First-principles data

HSE06 predicts that Ca on Ga's site next to Mn on Ga's site in wurtzite GaN (space group P63mc) (charge 0, spin 3/2, about Cs symmetry, nucleus: Ga with 4 N at 1.92 to 1.97 Å, 3.23 Å from the atom with the most spin, mean of 2 alike) (remark: the isotropic part lacks core polarization) has a principal ⁶⁹Ga hyperfine value (smallest in size) of 27.3 MHz, a principal ⁶⁹Ga hyperfine value (middle in size) of 27.6 MHz and a principal ⁶⁹Ga hyperfine value (largest in size) of 33.1 MHz.
HSE06 predicts that Cd incorporated on the Ga sublattice in beta-gallium oxide (charge 0, spin 1/2, on the Ga site with 6 O at a mean 2.00 Å, about C1 symmetry, nucleus: Ga with 6 O at 1.94 to 2.03 Å, 2.02 Å from the atom with the most spin) (remark: the isotropic part lacks core polarization) has a principal ⁶⁹Ga hyperfine value (smallest in size) of -44.9 MHz, a principal ⁶⁹Ga hyperfine value (middle in size) of -45.4 MHz and a principal ⁶⁹Ga hyperfine value (largest in size) of -45.5 MHz.